Simulation summary

| compound | space group | case | method | remark | result |
|---|---|---|---|---|---|
| otherwise H-covered 3C-SiC(001)-2×1 | - | reaction C2H4(g) → C2H4* (addition to dangling bonds; one C atom bonds to the bare site) at a bare Si atom, H adsorbed on a neighbouring Si atom, 1.52 nm² slab cell | r²SCAN+rVV10 | - | TS distance between the C and Si atoms that become bonded 2.79 Å; lower bound on ν<sub>imag</sub> at the transition state 102 cm-1 |
| N vacancy with 2 H atoms added near the interface between Si<sub>3</sub>N<sub>4</sub> and Si(001) | - | at a depth of 3.7 Å in amorphous Si<sub>3</sub>N<sub>4</sub> from interface 1 | HSE06 | one site in one model; the passivant doesn't stay bonded at the defect; not checked against measurements | binding energy (positive if bound) relative to 2 separate atoms of interstitial H 4.3 Å into the amorphous Si3N4 (Fermi level at the VBM of Si) -0.54 eV; binding energy (positive if bound) relative to 2 separate atoms of interstitial H 4.3 Å into the amorphous Si3N4 (Fermi level at mid-gap of Si) 0.59 eV |
| hydroxylated wurtzite ZnO(0001) (5.6 bridging OH/nm²) | - | surface Zn atom (bonded to 5 O; 1.2 Å below the adsorbate-free surface's top heavy atom; one of 2 alike) beside intact adsorbed iPrOH, surface coverage 0.92 nm⁻² | r²SCAN ΔSCF on r²SCAN+rVV10 geometries | the slab has an unscreened polarization field; the slab's own field lowers the top's lines by roughly 0.2 eV against the substrate's; at best metastable, as a reacted form is lower; a bond of the surface opens | Zn 2p3/2 chemical shift referenced to the substrate's own Zn 2p3/2 line 0.01 eV; initial-state contribution to the Zn 2p3/2 core-level shift relative to the substrate peak -0.32 eV |
| GaMe3 adsorbed on Si(111), with one OH on each top Si atom | - | undissociated, 0.87 molecules/nm² | ωB97M-V//r²SCAN+rVV10 | not checked against measurements; an idealized termination | adsorption energy, defined as E(adsorbate/surface) − E(surface) − E(free adsorbate) -0.73 eV |
| α-quartz SiO<sub>2</sub> | P3<sub>2</sub>21 | Hf<sub>Si</sub>–N<sub>O</sub> complex, charge +1, spin 1, about C1 symmetry, nucleus: O with 1 Si at 1.62 Å and 1 Hf at 1.91 Å, 2.73 Å from the atom with the most spin | r²SCAN on HSE06 geometries | in a test radical the isotropic part was over 25% off the all-electron value | Fermi contact hyperfine coupling a<sub>iso</sub> of ¹⁷O -7.67 MHz; axial component of the ¹⁷O hyperfine tensor, (A∥ − A<sub>iso</sub>)/2 -3.98 MHz |
| pristine W(110) | - | one impact of a neutral 50 eV Ar atom, normal incidence, aim line 1.57 Å off one topmost W and 1.69 Å off a second topmost W, 0 K, frame of greatest force on the projectile | r²SCAN+rVV10 on r²SCAN geometries | not checked against measurements; one trajectory, not a mean | potential energy V (zero for the slab at rest with the projectile far away) 33.12 eV |
| TiSi2 | Fddd | free-standing 1.24 nm thick (010) film, with a the shortest axis and c the longest, 18 atomic layers, both faces Si-terminated and cut 0.72 Å above the next Ti layer, with 4.9 N atoms/nm² adsorbed in an ordered layer on the top face, 300 K, current along [100] | RPBE on rescaled r²SCAN geometries | not checked against measurements; partly reconstructed from the ideal cut | ballistic-limit G/W 6.87 G₀/nm; ballistic conductance per unit area 0.427 ×10¹⁵ S/m²; ratio of ballistic conductance per cross-sectional area to that of the bulk 0.645; conductivity normalised by its bulk value at the same constant τ 0.442; ballistic conductance relative to the clean film along the same crystal direction 0.745 |
| a-InGaO (In:Ga = 1:2) | - | O atom (neighbours Ga at 2.11 Å (which has 5 O), In at 2.18 Å (6 O), In at 2.18 Å (6 O), In at 2.31 Å (5 O)), quenched structure 2, no defects, broadening of 1 eV, energy axis shifted so the ZnO peak matches experiment | r²SCAN with a full core hole | not checked against measurements; a learned potential made the glass | O K-edge XANES peak height (absolute cross section, peak 1 of 4) 0.88 Mb; σ<sub>peak</sub> (O K-edge, 2nd of 4 peaks) 0.81 Mb; σ<sub>peak</sub> (O K-edge XAS, peak 3 of 4) 0.89 Mb; O K-edge XAS intensity at the top of peak 4 of 4 (as a cross section) 0.30 Mb |
| aqueous [Sn(C6H5O2)(H2O)2]⁺ | - | distorted seesaw, singlet, ligand bound by 1 phenolic O and 1 phenolic OH, protonated at coordinated phenolic O; ligand, in any protonation state: catecholate | ωB97M-V/SMD//B3LYP-D4 with no outer waters | - | Wiberg bond order from Sn to the ligand's phenolic O 0.57; Wiberg bond order from Sn to the ligand's phenolic OH 0.21; lowest Sn–H2O bond order (Wiberg) 0.28; highest WBI among the Sn–H2O bonds 0.30 |
| bixbyite In2O3 | Ia-3 | Cr on In's site, charge +2, spin 1/2, on the In site with 6 O at a mean 2.19 Å, about C2 symmetry, nucleus: In with 6 O at 2.10 to 2.47 Å, 3.46 Å from the atom with the most spin, mean of 2 alike | PBEsol on HSE06 geometries | - | quadrupolar coupling constant C<sub>Q</sub> of ¹¹⁵In -105 MHz; site spin magnetisation (Voronoi-cell integration) 0.001 electrons |
| zinc-blende GaAs | F-43m | interstitial N, charge -1, Cs symmetry, local vibrational mode: the highest of 3 | PBEsol at r²SCAN's lattice | - | harmonic vibrational frequency (64-site supercell, single k-point) 780 cm-1 |
| N replacing O near the interface of an amorphous HfO<sub>2</sub> layer on amorphous InGa<sub>3</sub>Zn<sub>2</sub>O<sub>8</sub> | - | d = 1.5 Å from interface 1 into a-InGa<sub>3</sub>Zn<sub>2</sub>O<sub>8</sub>, first shell 2 Ga / 1 Hf | HISS | one site in one model; one charge is only metastable; the glass itself may hold the carrier; includes a wider rearrangement of the stack; not converged with the cell's size; the same calculation in HSE06 missed its lab check | ε(+1/0) − E<sub>VBM</sub>, a-InGa<sub>3</sub>Zn<sub>2</sub>O<sub>8</sub> 3.86 eV |
| ZnO:Si with compensating cation vacancies, layered hexagonal with the layers fixed flat, cation-site fractions 4.17% Si and 4.17% vacant | - | zero stress, one Zn<sub>44</sub>Si<sub>2</sub>O<sub>48</sub> special quasirandom structure (SQS) | LDA | the same calculation in HSE06 missed its lab check | calculated E<sub>gap</sub> (counting any defect levels) 0.95 eV |
| rhombohedral BaTiO<sub>3</sub> | R3m | Br<sub>O</sub> center | DD-RSH-CAM | this method missed its lab check | (1+/0) donor level above the valence band 4.29 eV; (1+/0) donor level below the conduction band 0.90 eV |
| h-BN | P6<sub>3</sub>/mmc | B<sub>N</sub>–Mg<sub>B</sub> complex, at the measured lattice, charge 0, spin 1/2, about C1 symmetry, nucleus: N with 3 B at 1.44 to 1.45 Å, 3.15 Å from the atom with the most spin, mean of 2 alike | HSE06 | - | principal component of A(¹⁴N) with the smallest absolute value 2.33 MHz; intermediate-magnitude principal value of the ¹⁴N hyperfine tensor 2.40 MHz; A(¹⁴N) principal value (largest in magnitude) 5.92 MHz; core-polarization contribution to the ¹⁴N isotropic hyperfine coupling constant -1.02 MHz |
| gas-phase conversion of WH<sub>3</sub>Br<sub>2</sub> to WH<sub>4</sub>Br via protonolysis by H<sub>2</sub> with release of HBr | - | - | r²SCAN-D4//ωB97X-D3(BJ) | the same calculation in ωB97M-V missed its lab check on transition metals' reaction enthalpies; strong spin-orbit coupling is left out | enthalpy of reaction at 298 K 153.2 kJ/mol |
| dissociation SiHCl<sub>3</sub>* → SiHCl<sub>2</sub>* + Cl* on the mixed Ru/Si-terminated RuSi(110) surface (CsCl structure) precovered with 16.5 Ru atoms per nm² | - | in-plane cell area 0.97 nm² | r²SCAN+rVV10//rev-vdW-DF2 | the same calculation in rev-vdW-DF2 missed its lab check on clean surfaces' barriers; the surface itself rearranges; the program warned about an electronic state; an adsorbed state may be short-lived; the saddle is mainly another motion than the bond's breaking; further bonds break past the saddle | reverse activation barrier from the separately adsorbed products 3.04 eV |
| Sn-doped BAs (F-43m, 5.7×10²⁰ cm⁻³, 1.56% of B sites substituted) | - | periodic charge-neutral doping, pristine r2SCAN lattice constants, SOC not included | HSE06 on r²SCAN geometries | not checked against measurements | cell volume times rms matrix element of the dopant potential between conduction states separated by 0.66 Å⁻¹ and lying 0.01 eV from the band edge 5 eV Å³ |
| (111) surface of SrF<sub>2</sub> | - | reaction Sr* + 2 F* + 2 pyridine(g) → Sr vacancy + SrF2(py)2(g) (py = pyridine) at a top Sr atom (originally bonded to 7 F), surface area of 1.29 nm² per cell | RPBE//r²SCAN+rVV10 | not checked against measurements | overall energy of reaction per atom etched 3.70 eV |
| hydroxyl-terminated monoclinic HfO<sub>2</sub>(-111) with 2.3 terminal and 2.3 bridged OH per nm² | - | band of the antisymmetric Hf-O stretch of O bonded to three Hf and Mo (mixed with the antisymmetric Mo-F stretch of F bonded to Hf and Mo; the lower in wavenumber of 2 such; one mode per cell) at the reacting site after the step O-H* + MoF6 → O-MoF5* + HF, in-plane cell area of 1.3 nm² | rev-vdW-DF2 | such values missed their lab check in r2SCAN+rVV10; other bonds also changed, which the equation doesn't show; the product may have lower forms; less sure, as it couples to atoms that were held | ω<sub>harm</sub> 405 cm-1 |
| (0001) surface of α-Al<sub>2</sub>O<sub>3</sub>, hydroxylated with 15.3 bridging OH per nm² | - | reaction O-H* + Ti(OMe)4 → O-Ti(OMe)3* + MeOH (first ligand exchange), in-plane supercell area of 1.37 nm² | rev-vdW-DF2//r²SCAN+rVV10 | not checked against measurements | ΔE<sub>ads</sub> of the pre-reaction complex (negative when bound) -1.22 eV; energy of the separated products relative to the separated reactants -0.63 eV; reaction energy from separated reactants to separated products at the most favorable site found -0.98 eV; ΔE<sub>rxn</sub> from separated reactants to products still adsorbed on the surface -1.38 eV; desorption energy of the gaseous byproduct 0.75 eV |
| tetragonal ZrSiO<sub>4</sub> | I4<sub>1</sub>/amd | V<sub>Zr</sub> center, total magnetic moment 0 μB for q = -2 and 1 μB for q = -3 | r²SCAN | one charge is never the lowest (negative U); this method missed its lab check | (2−/3−) triple acceptor level above the valence band 1.14 eV; (2−/3−) triple acceptor level below the conduction band 4.09 eV |
| clean ZrN(100) surface | - | ordered monolayer of the phosphonic acid C4H11O3P (R-PO(OH)2 → RPO3H* + ½ H2, R = butyl), 3.18 molecules/nm², 1 per cell | optB88-vdW on rev-vdW-DF2 geometries | this kind of calculation missed its lab check; such changes were mostly too negative; noisy by about 0.05 eV | coating-induced work function change 0.26 eV |
| clean molybdenum (110) surface | - | ordered monolayer of the phosphonic acid C6H2F5O3P (R-PO(OH)2 → RPO3H* + ½ H2, R = pentafluorophenyl) | optB88-vdW on rev-vdW-DF2 geometries | this kind of calculation missed its lab check | coverage Γ of lowest E per molecule (tested at 2.86, 3.58 and 4.09) 4.09 molecules/nm² |
| Mg3CdTe4 | P-43m | interstitial Pd, an ordered alloy | r²SCAN+rVV10 | - | net atomic charge of Pd from Bader analysis, defect charge state +1 -0.37 e; net atomic charge of Pd from Bader analysis, defect charge state 0 -0.59 e |
| bare Pt(111) | - | surface Pt atom (bonded to 9 Pt, and to F of the adsorbate; level with the adsorbate-free surface's top heavy atom) beside the adsorbed product of the step MoF6 → MoF5* + F*, coverage 0.94 per nm² | PBEsol ΔSCF on r²SCAN+rVV10 geometries | its lab check passed, but had no case like this; the program warned about the relaxation's electronic state; the product may have lower forms | Pt 4f7/2 BE (vs. E<sub>F</sub>, one-point calibration to experiment) 71.43 eV; Pt 4f7/2 chemical shift referenced to the substrate's own Pt 4f7/2 line 0.37 eV |
| O-deficient site (V_O) with added H close to the a-ZrO<sub>2</sub>/a-Al<sub>2</sub>O<sub>3</sub> interface | - | at a depth of 5.4 Å in amorphous ZrO<sub>2</sub> from interface 1 | HSE06 | one site in one model; the passivant doesn't stay bonded at the defect | total spin magnetic moment (q = +3) 0.00 μB; d(H–O), shortest bond of the H atom, q = +3 0.966 Å; partial charge of the hydrogen atom from intrinsic atomic orbitals, charge state +3 0.38 e |
| interstitial H near the interface of SiO2 on relaxed Si0.25Ge0.75(001) | - | 1.8 Å into the Si0.25Ge0.75 from interface 2, bonded to 1 Ge + 1 Si at charge +1, bonded to 1 Si at charge -1 | HISS | one site in one model; a metastable level in HSE06; the same calculation in HSE06 missed its lab check | Fermi level position above the Si<sub>0.25</sub>Ge<sub>0.75</sub> VBM where the stable charge state changes between +1 and 0 0.38 eV; Fermi level position above the Si<sub>0.25</sub>Ge<sub>0.75</sub> VBM where the stable charge state changes between 0 and -1 0.38 eV |
| tetragonal In | I4/mmm | body-centred tetragonal structure, in shear on (011) along [11-1], other stresses relaxed | RPBE | the same calculation in r2SCAN missed its lab check; in r2SCAN the structure is unstable, or nearly so, even before it's strained; so low a stress is rough, and there may be a later peak; the functionals may not fail in the same way; earlier instabilities weren't tested | theoretical strength in shear τ<sub>th</sub> (first local maximum of the Cauchy stress) 0.46 GPa |
| clean GaN(10-10) surface | - | ordered monolayer of the sulfonic acid C6H6O3S (R-SO3H → RSO3* + H*, R = phenyl, H* on a surface anion) | optB88-vdW on rev-vdW-DF2 geometries | this kind of calculation missed its lab check | coverage Γ of lowest E per molecule (tested at 2.43, 3.04 and 4.06) 3.04 molecules/nm² |
| (10-10) surface of AlN with one NH<sub>2</sub> group bonded to each outermost aluminum and one hydrogen atom to each outermost nitrogen | - | band of the Hf-N stretch of N bonded to two C and Hf (mixed with the rock of CH3 bonded to N; 2 modes per cell) at the reacting site after the step N-H* + Hf(NMe2)4 → N-Hf(NMe2)3* + HNMe2, in-plane cell area of 0.9 nm² | r²SCAN+rVV10 | the product may have lower forms | mean bond length ⟨r⟩ of the stretching bonds 2.060 Å |
| dissociation of adsorbed AlH<sub>3</sub>(N(CH<sub>3</sub>)<sub>3</sub>) into adsorbed AlH<sub>2</sub>(N(CH<sub>3</sub>)<sub>3</sub>) and an adsorbed H atom on the Al/Ru-terminated (110) surface of RuAl | - | - | harmonic transition-state theory on rev-vdW-DF2 | this method missed its lab check on barriers; it probably has a faster way to split | 200 °C forward rate constant, log10(k/s⁻¹) 12.9; 300 °C forward rate constant, log10(k/s⁻¹) 13.0; 400 °C forward rate constant, log10(k/s⁻¹) 13.0; log10 of the reverse reaction rate per site in s⁻¹ at unit coverages and 300 °C 9.9; log10 of the reactive sticking probability at 300 °C 0.0 |